crystal	system	theory	remark	pre-reaction adsorption energy (negative = energetically favorable) [eV]	final-state energy with the by-product desorbed, referenced to the isolated reactants [eV]	ΔE (separated reactants → adsorbed products, before desorption) [eV]	gaseous product desorption energy [eV]
low-cristobalite SiO2(101) carrying 4.9 single (Q³) SiOH groups per 100 Å²	reaction O-H* + SnMe(NMe2)3 → O-Sn(NMe2)3* + CH4 (first ligand exchange), 1.63 nm² supercell	RPBE//r2SCAN+rVV10	not checked against measurements	-0.25	-0.75	-0.67	-0.08